Computed values

Q: What does PBEsol give for cubic Al₄AsP₃ (P4̄3m)?
A: The linear birefringence (e-ray index minus o-ray index) is 0.000.

Q: What does PBEsol give for B2 caesium chloride (1.5 GPa)?
A: The linear birefringence (e-ray index minus o-ray index) is 0.000.

Task: estimate the PBEsol result for cubic Sr₃CaS₄ (Pm3̄m).
Answer: linear birefringence (e-ray index minus o-ray index) 0.000

Q: What does PBEsol give for cubic Sr₄SeS₃ (Pm3̄m)?
A: The linear birefringence (e-ray index minus o-ray index) is 0.000.